Computed values

When Na2Ni2TeO6 in Pnma is calculated with r²SCAN+U, the max. atomic moment is 1.68 μB, the magnetic polarization J is 0.00 T and the magnetic energy difference ΔE = E_other − EFM (lowest-energy other order) is -4 meV per magnetic atom.
When AgP4I in P-1 is calculated with DFT (r2SCAN), the ΔHf is -0.09 eV/atom.
When BPS4 in I222 is calculated with diffusion Monte Carlo on cohesion (with LDA's fixed nodes), the diffusion Monte Carlo cohesive energy is 3.86 eV/atom.
We ran DFT (r2SCAN) on half-Heusler ThPtSn and found that its density is 11.55 g/cc and its cohesion energy is 6.14 eV/atom.
When NaNbF6 in Fm-3m is calculated with DFT-PBE, the ΔHf is -3.15 eV/atom.
When Cs2Ta3I5Cl4 in C2/m is calculated with rev-vdW-DF2, the average volume per atom is 35.0 Å³ per atom.
We ran DFT-PBE on Ca3CrN4 in Pmn21 and found that its magnetic moment is 0.00 Bohr magnetons per atom.
We ran hybrid DFT (HSE06) on Ra2ThO4 in Pbam and found that its computed Eg (direct) is 4.33 eV and its density is 8.73 g/cc.
We ran G₀W₀@r²SCAN on barite-type BaBeF4 and found that its min. Eg^dir (G0W0, r2SCAN start) is 12.42 eV and its energy difference between the lowest direct and fundamental quasiparticle gaps (G₀W₀, r²SCAN starting point) is 0.02 eV.
When Ag5I4Br in Immm is calculated with r²SCAN+rVV10, the density is 6.92 g/cc, the formation energy with respect to competing phases is 12 meV atom⁻¹ and the cohesion energy is 2.60 eV/atom.
We ran hybrid DFT (HSE06) on NaInTe2 in I4/mcm and found that its computed band gap is 1.38 eV.
We ran r²SCAN+D4 with independent particles and HSE06's gap on LaTeI in P21/c (gap: HSE06, wavelength: 589, thickness: 500) and found that its independent-particle electronic dielectric constant is 6.38.
We ran r²SCAN+U fit to orders on Rb2NaMnF6 in I4/mmm and found that its magnon bandwidth from energy mapping is 1 meV, its Curie–Weiss temperature ΘCW from exchange parameters fitted to magnetic orderings is 1 K and its spin-wave stiffness D from energy mapping is 1 meV Å². Experiment gives Rb2NaMnF6 (I4/mmm) a Curie-Weiss temperature of -8 K (powder, magnetic susceptibility).
When K2CoVO5 in P21 is calculated with r²SCAN+U, the magnetic moment is 0.00 Bohr magnetons per atom.
We ran r²SCAN+rVV10 on BaFe(CN)3 in P63/m and found that its computed band gap is 0.00 eV.
When LiLa2ReO6 in P21/c is calculated with DFT (r2SCAN), the max. atomic moment is 0.85 μB, the magnetic polarization J is 0.00 T and the magnetic energy difference ΔE = E_other − EFM (lowest-energy other order) is -3 meV per magnetic atom.